DFT results

Task: estimate the r2SCAN result for orthorhombic CsNa₃P₄O₁₂·4H₂O (space group #44).
Answer: mean Bader charge (Cs) 0.92 e, mean Bader charge (Na) 0.90 e, mean Bader charge (H) 0.61 e, mean Bader charge (P) 3.85 e and mean Bader charge (O) -1.50 e

Task: estimate the r²SCAN+rVV10 result for tetragonal LaSbOTe₂ (space group #129).
Answer: mean Bader charge (La) 2.02 e, mean Bader charge (Sb) 0.59 e, mean Bader charge (O) -1.36 e and mean Bader charge (Te) -0.63 e

Task: estimate the r2SCAN result for tetragonal Ga₃Au₄AgY₂ (space group #115).
Answer: mean Bader charge (Y) 1.83 e, mean Bader charge (Ag) -0.15 e, mean Bader charge (Au) -1.09 e and mean Bader charge (Ga) 0.28 e

Task: estimate the r2SCAN result for orthorhombic AgCa₂Ge₂Si (space group #69).
Answer: mean Bader charge (Ca) 1.42 e, mean Bader charge (Ag) -0.68 e, mean Bader charge (Ge) -0.84 e and mean Bader charge (Si) -0.48 e

Task: estimate the r²SCAN+rVV10 result for orthorhombic K₂Ge₃As₃ (space group #58).
Answer: mean Bader charge (K) 0.78 e, mean Bader charge (Ge) 0.18 e and mean Bader charge (As) -0.71 e

Task: estimate the r2SCAN result for cubic AuEr (space group #221).
Answer: mean Bader charge (Er) 1.65 e and mean Bader charge (Au) -1.65 e

Task: estimate the r²SCAN+U+rVV10 result for monoclinic Al₂FeI₈ (space group #12).
Answer: mean Bader charge (Fe) 1.08 e, mean Bader charge (Al) 2.18 e and mean Bader charge (I) -0.68 e

Task: estimate the r2SCAN result for hexagonal RuScAs (space group #189).
Answer: mean Bader charge (Sc) 1.60 e, mean Bader charge (Ru) -0.59 e and mean Bader charge (As) -1.01 e

Q: What does r²SCAN+U give for LiFeSe4O10 (space group Pnc2)?
A: The mean Bader charge (Li) is 0.92 e, the mean Bader charge (Fe) is 2.01 e, the mean Bader charge (Se) is 2.11 e and the mean Bader charge (O) is -1.14 e.

Task: estimate the r2SCAN result for SrCuPu2N4 (space group Cmcm).
Answer: mean Bader charge (Sr) 1.49 e, mean Bader charge (Cu) 0.56 e, mean Bader charge (Pu) 2.01 e and mean Bader charge (N) -1.52 e

Task: estimate the r²SCAN+rVV10 result for monoclinic aluminum thiophosphate (space group #12).
Answer: mean Bader charge (Al) 2.36 e, mean Bader charge (P) 1.51 e and mean Bader charge (S) -0.97 e

Q: What does r2SCAN give for tetragonal Al₅ZnNi₄ (space group #123)?
A: The mean Bader charge (Ni) is -1.95 e, the mean Bader charge (Zn) is -0.82 e and the mean Bader charge (Al) is 1.72 e.

Task: estimate the r²SCAN+rVV10 result for monoclinic C₅H₃CuN₅O₂ (space group #15).
Answer: mean Bader charge (Cu) 1.17 e, mean Bader charge (C) 0.82 e, mean Bader charge (O) -1.23 e, mean Bader charge (N) -0.66 e and mean Bader charge (H) 0.16 e

Task: estimate the r²SCAN+rVV10 result for CuAu-ordered copper aluminum diselenide.
Answer: mean Bader charge (Cu) 0.20 e, mean Bader charge (Al) 2.22 e and mean Bader charge (Se) -1.21 e

Task: estimate the r²SCAN+rVV10 result for monoclinic PuCr₂Tl₃Se₆ (space group #12).
Answer: mean Bader charge (Tl) 0.54 e, mean Bader charge (Cr) 1.25 e, mean Bader charge (Pu) 1.69 e and mean Bader charge (Se) -0.97 e

Task: estimate the r2SCAN result for orthorhombic GaIrCa (space group #74).
Answer: mean Bader charge (Ca) 1.33 e, mean Bader charge (Ir) -1.32 e and mean Bader charge (Ga) -0.01 e

Task: estimate the r2SCAN result for orthorhombic FeMnSc₂Ge₂ (space group #72).
Answer: mean Bader charge (Sc) 1.53 e, mean Bader charge (Mn) 0.28 e, mean Bader charge (Fe) -0.03 e and mean Bader charge (Ge) -1.65 e

Q: What does r2SCAN give for Sc5Mg4Co2 (space group Pbam)?
A: The mean Bader charge (Sc) is 1.09 e, the mean Bader charge (Mg) is 0.10 e and the mean Bader charge (Co) is -2.94 e.

Task: estimate the r2SCAN result for Sc3Pt4Si4 (space group Immm).
Answer: mean Bader charge (Sc) 1.63 e, mean Bader charge (Pt) -1.51 e and mean Bader charge (Si) 0.29 e

Task: estimate the r²SCAN+rVV10 result for trigonal Yb₂BaI₆ (space group #162).
Answer: mean Bader charge (Ba) 1.53 e, mean Bader charge (Yb) 1.49 e and mean Bader charge (I) -0.75 e

Q: What does r²SCAN+U give for CuCoF4 (space group Cmmm)?
A: The mean Bader charge (Cu) is 1.44 e, the mean Bader charge (Co) is 1.57 e and the mean Bader charge (F) is -0.75 e.

Q: What does r²SCAN+rVV10 give for monoclinic C₆H₆OS₄ (space group #9)?
A: The mean Bader charge (C) is 0.02 e, the mean Bader charge (H) is 0.06 e, the mean Bader charge (O) is -1.19 e and the mean Bader charge (S) is 0.19 e.

Task: estimate the r2SCAN result for orthorhombic AlCuMg (space group #74).
Answer: mean Bader charge (Mg) 1.57 e, mean Bader charge (Cu) -1.68 e and mean Bader charge (Al) 0.11 e

Task: estimate the r²SCAN+rVV10 result for tetragonal CuCs₅PoO₂ (space group #123).
Answer: mean Bader charge (Cs) 0.74 e, mean Bader charge (Cu) 0.32 e, mean Bader charge (Po) -1.39 e and mean Bader charge (O) -1.33 e